Computed values

MoSi2(112) (tetragonal, Si termination) with Ag on one top-plane Si site was studied in rev-vdW-DF2 (remark: this method missed its lab check on pure metals), where its substitution energy (Ag taken from solid Ag, Si returned to solid Si) equals 0.69 eV and its segregation energy (from the like site 4.4 Å deep, negative if this site is favored) equals -2.23 eV. substitutional Al at a top-layer Si site of Ni/Si-terminated NiSi(010) (axes b < a < c) was studied in rev-vdW-DF2 (remark: this method missed its lab check on pure metals), where its substitution energy (Al taken from solid Al, Si returned to solid Si) equals -0.24 eV and its segregation energy (from the like site 5.0 Å deep, negative if this site is favored) equals -0.19 eV. a single Si_Ir defect on a site 2.2 Å under the stepped (211) surface of Ir was studied in rev-vdW-DF2 (remark: this method missed its lab check on pure metals), where its substitution energy (Si taken from solid Si, Ir returned to solid Ir) equals -0.73 eV and its segregation energy (from the like site 4.6 Å deep, negative if this site is favored) equals -0.55 eV. N_Mo in Mo(111) (site depth 5.2 Å) (N relaxes off the site) was studied in rev-vdW-DF2 (remark: this method missed its lab check on pure metals), where its substitution energy (N taken from gaseous NH3 minus 3/2 H2, Mo returned to solid Mo) equals 2.36 eV. Within rev-vdW-DF2, substitutional Sb on one Si site 3.1 Å below the Si-terminated C54-TiSi2(111) surface (axes a < b < c) (remark: this method missed its lab check on pure metals; the clean surface is partly reconstructed) is found to have a substitution energy (Sb taken from gaseous SbH3 minus 3/2 H2, Si returned to solid Si) of -0.33 eV and a segregation energy (from the like site 4.4 Å deep, negative if this site is favored) of -0.05 eV. Cu in place of one Ru atom 0.8 Å below the stepped Ru(10-15) surface was studied in rev-vdW-DF2 (remark: this method missed its lab check on pure metals), where its substitution energy (Cu taken from solid Cu, Ru returned to solid Ru) equals 0.16 eV and its segregation energy (from the like site 3.9 Å deep, negative if this site is favored) equals -0.68 eV.